Computed values

When GeH₃⁻ formation through loss of neutral SiH₃ in DEA to gaseous GeH₃(SiH₃) is calculated with B2GP-PLYP-D3(BJ)//ωB97X-D3(BJ) (remark: not checked against measurements), the reaction threshold energy from thermochemistry at 0 K is 1.59 eV.
We ran DD-r²SCAN on a titanium interstitial (Tiᵢ) in zincblende GaAs (F-43m, #216) (minimum-energy configuration at every charge state) and found that its minimum principal component of the elastic dipole tensor, charge state +2, Fermi level at the valence band maximum (positive for expansion) is 7.2 eV, its intermediate principal value of the elastic dipole tensor (positive = expansive) for charge state +2, Fermi level at the VBM is 7.2 eV and its elastic dipole tensor, max. principal value (q = +2, EF at VBM, > 0 for expansion) is 8.1 eV.
We ran DLPNO-CCSD(T)/CBS//B3LYP-D4 plus ωB97M-V/SMD solvation on the aqueous reaction Si(NH₂)₃-NH₂ + HF + HCl (Si–N cleavage, silicon nitride cluster model) (3 additional explicit water molecules, 1 M preassociated etchant, alternative associative pathway, not the lowest path found) (remark: this method missed its lab check; ωB97M-V's Si-N barriers are far below those from measured etch rates) and found that its activation free energy at 25 °C (largest rise from the reactants or any earlier minimum) is 43.2 kJ mol⁻¹.
We ran ωB97X-D3(BJ) on gaseous Ru(MeCp)(NH2)⁻ (doublet, anion of: amido(methylcyclopentadienyl)ruthenium) and found that its Hirshfeld atomic charge of Ru is 0.05 e, its Hirshfeld charge on the MeCp ligand is -0.68 e, its sum of Hirshfeld atomic charges in the amido ligand is -0.37 e, its Hirshfeld ρs(Ru) is 0.82, its Hirshfeld ρ_spin(MeCp) is 0.14 and its Hirshfeld spin population of the amido group is 0.05.
When an Si atom at an interstitial site inside a suspended 2H-WSe₂ monolayer is calculated with rev-vdW-DF2 (remark: the same atoms are lower as another defect; not checked against measurements), the binding energy of the free neutral atom to the sheet (positive if bound) is 0.86 eV.
When one CO molecule in a-C:H with 36 at.% H (modeled as C₉₆H₅₄) (guest in the most stable position of one cell, its centre 2.64 Å from the nearest atom of the empty glass, nearest guest–host pair O–H at 2.67 Å) is calculated with rev-vdW-DF2 on r²SCAN+rVV10 geometries (remark: not checked against measurements; the glass is a bond-switching model; for the intact gas, which may also react with the glass), the incorporation energy E_inc (free-gas reference, negative means bound) is -0.31 eV.
We ran r²SCAN on a tantalum interstitial (Taᵢ) in baddeleyite-type HfO₂ (total magnetic moment 1 μB for q = +2 and 0 μB for q = +1) (remark: this method missed its lab check) and found that its double donor level (2+/1+) above Ev is 3.32 eV and its double donor level (2+/1+) below Ec is 1.26 eV.
When interstitial Cu atom at an intrinsic stacking fault (ISF) on (111) in GaSb (F-43m, #216) (q = +1) is calculated with r²SCAN, the net atomic charge of Cu from Bader analysis, lowest-energy site in the fault is 0.08 e, the d_min(Cu–X) at the minimum-energy site in the fault, X = any neighbouring atom is 2.586 Å, the Bader charge of Cu far from the fault is 0.10 e and the shortest interatomic distance to Cu at a site far from the fault is 2.588 Å.
We ran HSE06 at r²SCAN's lattice on a complex of an oxygen interstitial and an oxygen interstitial (Oᵢ–Oᵢ) in c-Si (charge 0, Cs symmetry, local vibrational mode: the 3rd highest of 4) and found that its vibrational wavenumber in the harmonic approximation using a cell with 64 sites and a single k point is 718 cm-1.
When NaCl-type AlN with 8.33% B and 8.33% Lu substitution on the cation sublattice (unstressed, disorder represented by a single Al₄₀B₄Lu₄N₄₈ quasirandom cell) is calculated with r²SCAN+rVV10 (remark: the same calculation in HSE06 missed its lab check), the theoretical bandgap (counting any defect levels) is 3.8 eV.
We ran r²SCAN on a substrate-free layer, 0.66 nm thick, parallel to the (100) plane of CoSi (P2₁3, #198) (thickness: 12 atomic layers, both terminations: Co/Si, cut 0.87 Å above the next Co/Si layer, top-face adsorbate: H (ordered, 5.2 atoms/nm²), T: 300 K, current: in-plane <100> axis of higher conductance) (remark: not checked against measurements; magnetic here, unlike the bulk, perhaps spuriously; for the clean film: functionals differ widely on its moments) and found that its G_bal/G_bal,clean along the same crystal direction is 0.682.
We ran r²SCAN on a Ga atom (neighbours O at 1.79, 1.88 and 2.00 Å; H at 1.53 Å; nearest metal Ga at 3.01 Å; 1.53 Å from the defect) at an O vacancy holding one H (charge +1; as H on metal; the missing O was bonded to 3 Ga; nearest metals Ga at 2.0 Å, Ga at 2.2 Å, Ga at 2.7 Å, Ga at 3.0 Å and Ga at 3.3 Å) in amorphous indium gallium oxide with an atomic In:Ga ratio of 1:5 (remark: such values missed their lab check; a learned potential made the glass; includes a lasting rearrangement of the glass) and found that its ⁷¹Ga quadrupole coupling constant (C_Q) is -36.4 MHz and its ηQ is 0.75.